Computed values

r2SCAN+U run on ordered Mg0.5Zn0.5VO3 (No. 8) finished: average electron effective mass = 6.70 m_e
r2SCAN+U run on K3CeNb2O8 (No. 164) finished: average electron effective mass = 1.60 m_e
r2SCAN+rVV10 run on ScNpCl6 (No. 12) finished: average electron effective mass = 1.90 m_e
r2SCAN+rVV10 run on C12H13Br2N3Pd (No. 2) finished: average electron effective mass = 3.50 m_e
r2SCAN+rVV10 run on Ca5Ge2Te2 (No. 64) finished: average electron effective mass = 0.97 m_e
r2SCAN+rVV10 run on K2HoYSe4 (No. 10) finished: average electron effective mass = 0.55 m_e
r2SCAN run on SrBi2SnO6 (No. 146) finished: average electron effective mass = 1.20 m_e
r2SCAN+rVV10 run on CH7N3O4S (No. 14) finished: average electron effective mass = 3.00 m_e
r2SCAN run on KBaB5O9 (No. 14) finished: average electron effective mass = 0.70 m_e
r2SCAN run on CmAlH6 (R-3m) finished: average electron effective mass = 0.46 m_e
r2SCAN+U run on Co3AsO8 (No. 12) finished: average electron effective mass = 4.00 m_e
r2SCAN run on LaNbNi2Sn2 (No. 31) finished: average electron effective mass = 0.77 m_e
r2SCAN+rVV10 run on Sr8P5F (I-4) finished: average electron effective mass = 0.40 m_e
r2SCAN run on CeHO (No. 166) finished: average electron effective mass = 4.20 m_e
r2SCAN+rVV10 run on C12H24MgO2 (No. 2) finished: average electron effective mass = 3.30 m_e
r2SCAN run on Cs3(SeO4)F (No. 140) finished: average electron effective mass = 0.56 m_e